DFT-r2SCAN predicts that palladium zinc selenide (Pd8Zn2Se) (Immm) has a Pd 4d electron count per atom (filled states) of 9.4, a DOS-weighted average of E − EF over occupied Pd 4d states of -2.67 eV, a Zn 3d electron count per atom (filled states) of 10, a DOS-weighted average of E − EF over occupied Zn 3d states of -6.97 eV, a Se 4p electron count per atom (filled states) of 4.2 and a DOS-weighted average of E − EF over occupied Se 4p states of -5.72 eV.
DFT-r2SCAN predicts that calcium yttrium nickel silicide (CaYNi4Si4) (P4/mmm) has an Y 4d electron count per atom (filled states) of 2.3, a DOS-weighted average of E − EF over occupied Y 4d states of -2.88 eV, a Ni 3d electron count per atom (filled states) of 8.9, a DOS-weighted average of E − EF over occupied Ni 3d states of -2.37 eV, a Si 3p electron count per atom (filled states) of 3.2 and a DOS-weighted average of E − EF over occupied Si 3p states of -3.55 eV.
DFT-r2SCAN gives Cs2(PF6)I (R-3m) a Cs 5p electron count per atom (filled states) of 6.0, a normalized first moment of the occupied Cs 5p projected density of states about the VBM of -6.90 eV, a P 3p electron count per atom (filled states) of 0.8, a normalized first moment of the occupied P 3p projected density of states about the VBM of -8.66 eV, an I 5p electron count per atom (filled states) of 5.8 and a normalized first moment of the occupied I 5p projected density of states about the VBM of -0.12 eV.
DFT-r2SCAN gives manganese iron chromium selenide (MnFeCrSe4) (P4122) a Se 4p electron count per atom (filled states) of 4.8 and a DOS-weighted average of E − EF over occupied Se 4p states of -3.34 eV.
DFT-r2SCAN predicts that BaCuGe (P213) has a Ge 4p electron count per atom (filled states) of 3.8 and a DOS-weighted average of E − EF over occupied Ge 4p states of -2.16 eV.
r2SCAN+rVV10 predicts that thulium telluride (Tm2Te5) (Cmcm) has a Tm 5d electron count per atom (filled states) of 2.0, a Te 5s electron count per atom (filled states) of 1.8, a DOS-weighted average of E − EF over occupied Te 5s states of -11.51 eV, a Te 5p electron count per atom (filled states) of 4.3 and a DOS-weighted average of E − EF over occupied Te 5p states of -3.18 eV.
DFT-r2SCAN gives the Sc-Ti-Nb compound ScTi2Nb (P4/mmm) a Sc 3d electron count per atom (filled states) of 1.8, a DOS-weighted average of E − EF over occupied Sc 3d states of -0.92 eV, a Ti 3d electron count per atom (filled states) of 2.9, a DOS-weighted average of E − EF over occupied Ti 3d states of -1.02 eV, a Nb 4d electron count per atom (filled states) of 4.6 and a DOS-weighted average of E − EF over occupied Nb 4d states of -1.46 eV.
DFT-r2SCAN predicts that calcium ruthenium hydride (Ca2RuH6) (Fm-3m) has a Ru 4d electron count per atom (filled states) of 7.8, a normalized first moment of the occupied Ru 4d projected density of states about the VBM of -0.92 eV, a H 1s electron count per atom (filled states) of 1.3 and a normalized first moment of the occupied H 1s projected density of states about the VBM of -2.80 eV.
DFT-r2SCAN predicts that scandium zirconium silver nitride (ScZr2AgN) (P4/mmm) has a N 2p electron count per atom (filled states) of 4.1 and a DOS-weighted average of E − EF over occupied N 2p states of -4.79 eV.
DFT-r2SCAN gives SrCa2MgRh (P4/mmm) a Rh 4d electron count per atom (filled states) of 9.1 and a DOS-weighted average of E − EF over occupied Rh 4d states of -1.95 eV.
DFT-r2SCAN gives magnesium palladium platinum phosphide (Mg2Pd2Pt4P) (I4/mmm) a Pd 4d electron count per atom (filled states) of 9.4, a DOS-weighted average of E − EF over occupied Pd 4d states of -3.47 eV, a Pt 5d electron count per atom (filled states) of 9.1, a DOS-weighted average of E − EF over occupied Pt 5d states of -3.75 eV, a P 3p electron count per atom (filled states) of 3.4 and a DOS-weighted average of E − EF over occupied P 3p states of -6.87 eV.
DFT-r2SCAN predicts that Rb2AgBrF3 (Amm2) has a F 2p electron count per atom (filled states) of 5.7 and a normalized first moment of the occupied F 2p projected density of states about the VBM of -3.09 eV.
r2SCAN+U+rVV10 gives NH4FeBr3 (P1) a Br 4p electron count per atom (filled states) of 5.6 and a normalized first moment of the occupied Br 4p projected density of states about the VBM of -1.80 eV.
DFT-r2SCAN predicts that yttrium copper germanide (Y3Cu4Ge4) (Immm) has a Ge 4p electron count per atom (filled states) of 3.3 and a DOS-weighted average of E − EF over occupied Ge 4p states of -2.96 eV.
DFT-r2SCAN gives Y2BiNpO8 (Cmmm) an Y 4d electron count per atom (filled states) of 1.1, a normalized first moment of the occupied Y 4d projected density of states about the VBM of -3.11 eV, a Bi 6s electron count per atom (filled states) of 1.5, a normalized first moment of the occupied Bi 6s projected density of states about the VBM of -8.32 eV, a Bi 6p electron count per atom (filled states) of 1.1 and a normalized first moment of the occupied Bi 6p projected density of states about the VBM of -4.25 eV.
DFT-r2SCAN predicts that the Ca-Au-In compound CaAu5In2 (Immm) has an Au 5d electron count per atom (filled states) of 9.7, a DOS-weighted average of E − EF over occupied Au 5d states of -4.65 eV, an In 5s electron count per atom (filled states) of 1.4, a DOS-weighted average of E − EF over occupied In 5s states of -5.56 eV, an In 5p electron count per atom (filled states) of 2.2 and a DOS-weighted average of E − EF over occupied In 5p states of -3.45 eV.
DFT-r2SCAN predicts that vanadium molybdenum boride (VMo2B2) (Cmmm) has a V 3d electron count per atom (filled states) of 3.8, a DOS-weighted average of E − EF over occupied V 3d states of -2.22 eV, a Mo 4d electron count per atom (filled states) of 5.2, a DOS-weighted average of E − EF over occupied Mo 4d states of -3.51 eV, a B 2p electron count per atom (filled states) of 2.5 and a DOS-weighted average of E − EF over occupied B 2p states of -5.33 eV.
DFT-r2SCAN predicts that manganese rhodium arsenide (MnRh2As) (Immm) has a Mn 3d electron count per atom (filled states) of 5.5, a DOS-weighted average of E − EF over occupied Mn 3d states of -2.99 eV, a Rh 4d electron count per atom (filled states) of 8.4, a DOS-weighted average of E − EF over occupied Rh 4d states of -2.93 eV, an As 4s electron count per atom (filled states) of 1.6 and a DOS-weighted average of E − EF over occupied As 4s states of -12.67 eV.
DFT-r2SCAN gives barium yttrium tin oxide (Ba3YSn2O9) (P-3m1) a Sn 5p electron count per atom (filled states) of 0.9, a DOS-weighted average of E − EF over occupied Sn 5p states of -3.33 eV, an O 2p electron count per atom (filled states) of 5.1 and a DOS-weighted average of E − EF over occupied O 2p states of -1.46 eV.
r2SCAN+rVV10 predicts that Pd2RhTe6 (C2/m) has a Pd 4d electron count per atom (filled states) of 9.1, a DOS-weighted average of E − EF over occupied Pd 4d states of -3.97 eV, a Rh 4d electron count per atom (filled states) of 8.3, a DOS-weighted average of E − EF over occupied Rh 4d states of -2.75 eV, a Te 5s electron count per atom (filled states) of 1.9 and a DOS-weighted average of E − EF over occupied Te 5s states of -11.59 eV.
DFT-r2SCAN predicts that the Y-Cu-Sn compound Y2CuSn6 (Cmmm) has a Sn 5p electron count per atom (filled states) of 2.7 and a DOS-weighted average of E − EF over occupied Sn 5p states of -3.01 eV.
DFT-r2SCAN predicts that hafnium chromium germanide (HfCr3Ge2) (P63/mmc) has a Hf 5d electron count per atom (filled states) of 3.1, a DOS-weighted average of E − EF over occupied Hf 5d states of -2.83 eV, a Cr 3d electron count per atom (filled states) of 5.1, a DOS-weighted average of E − EF over occupied Cr 3d states of -2.50 eV, a Ge 4s electron count per atom (filled states) of 1.3 and a DOS-weighted average of E − EF over occupied Ge 4s states of -9.81 eV.
r2SCAN+rVV10 predicts that C11H13Cl2N3O8 (P21) has a C 2p electron count per atom (filled states) of 2.8, a normalized first moment of the occupied C 2p projected density of states about the VBM of -5.46 eV, a H 1s electron count per atom (filled states) of 0.6, a normalized first moment of the occupied H 1s projected density of states about the VBM of -6.65 eV, an O 2p electron count per atom (filled states) of 4.7 and a normalized first moment of the occupied O 2p projected density of states about the VBM of -3.76 eV.
DFT-r2SCAN predicts that the Nb-W-Mo compound NbW2Mo (F-43m) has a Nb 4d electron count per atom (filled states) of 4.2, a DOS-weighted average of E − EF over occupied Nb 4d states of -2.50 eV, a W 5d electron count per atom (filled states) of 4.9, a DOS-weighted average of E − EF over occupied W 5d states of -2.59 eV, a Mo 4d electron count per atom (filled states) of 5.2 and a DOS-weighted average of E − EF over occupied Mo 4d states of -2.51 eV.